Simulation summary

Within DFT (r2SCAN), CaVO₂ (No. 166) (start: r²SCAN) is found to have a r2SCAN mean-field band gap underlying one-shot GW of 2.01 eV.